Calculations on ruthenium substituted for nickel at the (110) twin boundary in MnP-structured NiSi (solute concentration at the boundary of 1 atom/0.68 nm²) with PBEsol (remark: not checked against measurements) yield a segregation energy at the most stable site, relative to a substitutional site in bulk NiSi (negative = favorable segregation) of -0.13 eV.